Within PBE+D3(BJ), a sheet of MoReS2Se2 (space group P21/m) (1 layer) is found to have an electron work function of 4.3 eV. The (010) surface of TaNb3Ru4 (space group Cmmm) (17.8 Å film) was studied in DFT-PBEsol, where its electron work function equals 4.5 eV. Within WC, the alpha-chromium (111) surface (thickness t = 11.4 Å) is found to have an electron work function of 4.2 eV. In the lab, Cr (α, bcc, Im-3m) shows a work function of 4.5 eV. A (112̄0) slab of lithium (thickness ~8 Å, Ag replacing the outermost Li atoms) was studied in DFT-PBE, where its electron work function equals 4.1 eV.